| formula | symmetry | functional | average DOS within approximately ±0.4 eV of the Fermi level [states/eV per atom] |
|---|---|---|---|
| Nb₃WCo₁₂ | P4/mmm, tetragonal | WC | 1.007 |
| Zr₄S₅Te₃ | Pm, monoclinic | optB88-vdW | 0.191 |